hydroxylated (-111) face of monoclinic-phase ZrO2 bearing 4.5 bridging OH groups per square nanometer, C atom (in C5H9O2; bonded to 2 O and C) of reacted tBuCOOH (split into C5H9O2 (on Zr) and H (on O)), areal coverage of 0.75 per square nanometer by r2SCAN on r2SCAN+rVV10 geometries (remark: other products may be lower; less sure, as electrons probably drifted into a level that the hole pulls down) -> final-state Bader charge of C, including the core-hole charge 0.48 e, number of electrons gained by the adsorbate on core-hole formation from Bader analysis, which overestimates the charge transfer 0.23
α-cristobalite SiO2(101) with 4.9 single silanols per nm², C atom (in C3H9OSi; bonded to 3 H and Si; one of 2 alike) of the adsorbed product of the step O-SiMe3* + H2O2 → O-SiMe2(OMe)* + H2O (earlier: SiMe3(NMe2) binds at O-H and loses NMe2 as HNMe2), coverage 0.61 per nm² by r2SCAN on r2SCAN+rVV10 geometries (remark: the product may have lower forms) -> ground-state Bader charge of C -0.78 e, final-state Bader charge of C, including the core-hole charge -1.43 e, number of electrons gained by the adsorbate on core-hole formation from Bader analysis, which overestimates the charge transfer 0.07, CLS_max − CLS_min for C 1s over like atoms (initial state) 0.13 eV
bare Mo(110), C atom (bonded to 2 H, N and C; one of 2 alike) of intact adsorbed SiMe3(NEt2), coverage 0.89 per nm² by r2SCAN on r2SCAN+rVV10 geometries -> ground-state Bader charge of C 0.33 e, final-state Bader charge of C, including the core-hole charge -0.75 e, number of electrons gained by the adsorbate on core-hole formation from Bader analysis, which overestimates the charge transfer 0.47
Si(100)-(2×1), with one Cl on each dimer atom, C atom (in C2HF3O2; bonded to 2 O and C, and to Si of the surface) of reacted CF3COOH (inserted into a surface Si-Si bond), coverage 0.85 per nm² by r2SCAN on r2SCAN+rVV10 geometries (remark: other products may be lower) -> ground-state Bader charge of C 0.53 e, final-state Bader charge of C, including the core-hole charge -0.20 e, number of electrons gained by the adsorbate on core-hole formation from Bader analysis, which overestimates the charge transfer 0.37
Ru(0001)-(2×2) with 0.25 ML of O in hcp sites, C atom (bonded to 3 H and Ga; C-Ga 1.97 Å; one of 2 alike) of intact adsorbed GaMe3, areal coverage of 0.99 per square nanometer by r2SCAN on r2SCAN+rVV10 geometries (remark: at best metastable, as a reacted form is lower) -> ground-state Bader charge of C -0.39 e, final-state Bader charge of C, including the core-hole charge -1.22 e, number of electrons gained by the adsorbate on core-hole formation from Bader analysis, which overestimates the charge transfer 0.29
clean (100) surface of TiN, C atom (bonded to 3 H and C) of intact adsorbed Si(nPr)Cl3, areal coverage of 0.86 per square nanometer by r2SCAN on r2SCAN+rVV10 geometries (remark: at best metastable, as a reacted form is lower; a bond of the surface opens) -> ground-state Bader charge of C 0.09 e
gaseous triethylgallium (GaEt3), C atom (bonded to 3 H and C; one of 3 alike), free gas-phase molecule by r2SCAN on r2SCAN+rVV10 geometries -> ground-state Bader charge of C -0.02 e, final-state Bader charge of C, including the core-hole charge -1.08 e
bare, unpassivated amorphous InGaZnO4, C atom (bonded to F and 2 C, and to Ga of the surface) of intact adsorbed hexafluorobutadiene, areal coverage of 0.86 per square nanometer by r2SCAN on r2SCAN+rVV10 geometries (remark: one small patch, and a learned potential made the glass; a bond of the surface opens) -> ground-state Bader charge of C 0.33 e, final-state Bader charge of C, including the core-hole charge -0.45 e, number of electrons gained by the adsorbate on core-hole formation from Bader analysis, which overestimates the charge transfer 0.57